We ran B3LYP-D4/C-PCM on the second intermediate in the aqueous cleavage of the Si-N bond of Si(NH2)F2-N(SiH3)2 (a cluster model of silicon nitride) by F⁻ (3 further explicit waters, etchant at 1 mol/L, associative path; at this point: adduct) and found that its interatomic distance r(Si-N) for the bond to the departing group is 1.829 Å, its length of the new Si-O bond is 1.743 Å and its angle between the newly formed bond and the leaving-group bond is 94 degrees.